Computed values

- ZrAuGe2 in I4/mmm: DFT-r2SCAN stiffness matrix element C11 195 GPa, stiffness matrix element C12 111 GPa, stiffness matrix element C13 88.2 GPa, stiffness matrix element C33 158 GPa, stiffness matrix element C44 53.4 GPa, stiffness matrix element C66 83.8 GPa
- Li4CeCu3F12 in Im-3: DFT-HSE06 calculated spin-resolved band gap (one channel) 4.90 eV